Calculated properties

Q: What does GGA-PBEsol give for SrN3Cl in P21/m?
A: The formation energy is -1.0 eV/atom.

Experiment gives SrSeO4 (P21/c) a formation enthalpy of -1142.6 kJ/mol, or -1.9737 eV/atom (298 K).
Q: What does mBEEF give for SrSeO4 in I41/amd?
A: The formation energy is -1.9 eV/atom.

Task: estimate the r2SCAN+D3(BJ)-ATM result for Hf$_{2}$S$_{3}$Se in C2/m.
Answer: formation energy -1.8 eV/atom

Q: What does GGA-PBEsol give for Mg$_{3}$ZnSe$_{2}$Te$_{2}$ in R3m?
A: The formation energy is -0.9 eV/atom.

Task: estimate the GGA-PBEsol result for LaCuBN in P4/nmm.
Answer: formation energy -0.9 eV/atom

Task: estimate the r²SCAN result for Hg2GeSiSb4 in I-4.
Answer: formation energy 0.1 eV/atom

Q: What does r²SCAN give for Sr$_{4}$TeSe$_{3}$ in R$\bar{3}$m?
A: The formation energy is -2.3 eV/atom.

Q: What does rVV10 give for In$_{3}$Ga$_{2}$AlSb$_{6}$ in Pmm2 (remark: doubtful: it includes the strain energy of another functional's geometry)?
A: The formation energy is -0.1 eV/atom.

Q: What does DFT-LDA give for InAlO$_{2}$ in P6$_{3}$/mmc?
A: The formation energy is -2.5 eV/atom.

Task: estimate the r²SCAN result for Y$_{3}$Ir$_{2}$Pd in P4/mmm.
Answer: formation energy -0.9 eV/atom

Task: estimate the PET-OMAD-S (machine-learned potential) result for RbMgAuS$_{2}$ in Cmme.
Answer: formation energy -1.0 eV/atom

Task: estimate the r²SCAN result for NbMoSi in Fmmm.
Answer: formation energy -0.5 eV/atom

Task: estimate the PET-OMat-S (machine-learned potential) result for Ti$_{2}$MoRu in Fm$\bar{3}$m.
Answer: formation energy -0.4 eV/atom

Task: estimate the DFT-LDA result for NiGaP in F-43m.
Answer: formation energy -0.4 eV/atom

Task: estimate the DFT-LDA result for K2TlAsBr6 in R3.
Answer: formation energy -1.4 eV/atom

Q: What does GGA-PBEsol give for In$_{3}$AlO$_{6}$ in R$\bar{3}$?
A: The formation energy is -2.0 eV/atom.

Task: estimate the GGA-PBEsol result for ScMg2Sb in P4/mmm.
Answer: formation energy -0.4 eV/atom

Q: What does GGA-PBEsol give for ZrTiN$_{2}$ in P$\bar{6}$?
A: The formation energy is -1.5 eV/atom.

Task: estimate the PBEsol+D3 result for NaAgHgSiSeTe3 in P1.
Answer: formation energy -0.2 eV/atom

Task: estimate the r²SCAN result for KMg$_{2}$Cd$_{2}$As$_{3}$ in R$\bar{3}$m.
Answer: formation energy -0.6 eV/atom

Task: estimate the PET-MAD-S 1.6 (machine-learned potential) result for Ta$_{3}$AsP$_{2}$ in Fdd2.
Answer: formation energy -0.9 eV/atom

Q: What does GGA-PBEsol give for ZnZr in P4/nmm?
A: The formation energy is -0.2 eV/atom.

Q: What does r²SCAN give for GaSbSSe$_{3}$ in P1?
A: The formation energy is -0.3 eV/atom.

Task: estimate the PET-OMAD-S (machine-learned potential) result for W$_{2}$SiP in P4mm.
Answer: formation energy -0.3 eV/atom

Task: estimate the BLYP result for IrAgCu$_{2}$ in P2/m.
Answer: formation energy 0.2 eV/atom

Task: estimate the BEEF-vdW result for ScTi2N3 in Immm (remark: doubtful: it includes the strain energy of another functional's geometry).
Answer: formation energy -1.7 eV/atom

Q: What does MACE-MPA-0 (machine-learned potential) give for Zn$_{2}$Sn$_{3}$O$_{8}$ in C2/m?
A: The formation energy is -1.7 eV/atom.

Task: estimate the HSE result for Zr$_{2}$AuAg in Pmm2 (remark: doubtful: it includes the strain energy of another functional's geometry).
Answer: formation energy -0.2 eV/atom

Q: What does GGA-PBEsol give for Ca$_{2}$CuO$_{4}$ in I4/mmm?
A: The formation energy is -1.9 eV/atom.

Q: What does HSE give for Rb$_{2}$TaF$_{4}$ in Fmmm?
A: The formation energy is -2.1 eV/atom.

Task: estimate the SCAN result for HfZrTa2V4Ge4 in I4mm.
Answer: formation energy -0.6 eV/atom

Q: What does PET-OMat-S (machine-learned potential) give for VMo$_{3}$ in Fm$\bar{3}$m?
A: The formation energy is -0.1 eV/atom.